According to PBEsol, the (001) surface of MnP-type NiSi in Pnma (11.1 Å film) has a nearest-neighbor distance averaged over all atoms of 2.261 Å, a film thickness (nucleus to nucleus) of 9.716 Å and a minimum interatomic distance of 2.230 Å. At the PET-OMat-S (machine-learned potential) level, monoclinic HfSi2N4 in Pm, no. 6 shows a cell volume per atom of 12 Å^3/atom.